## SrZnAsF(1 0 1) surface [P4/nmm], outermost layer Sr, subsurface ZnF, from the bulk band edges
r²SCAN results
ionization energy: 2.66 eV

## hcp yttrium trihydride(10-10) surface [P6_3cm], outermost layer H, subsurface YH, H and YH3
r²SCAN results
tensile surface stress τ averaged over in-plane directions: 0.4 N/m